Calculated properties

Within r2SCAN+rVV10, the band of the bend of OH bonded to Si (mixed with the rock of CH3 bonded to Si; 2 modes per cell) on (101) surface of low cristobalite (SiO2) carrying 2.4 Me3SiO and 2.4 OH groups per nm² (1.6 nm² cell) (remark: such values missed their lab check in r2SCAN+rVV10; one of several forms of this termination; less sure, as it couples to atoms that were held) is found to have an intensity-weighted ⟨ν̃_harm⟩ of 844 cm⁻¹.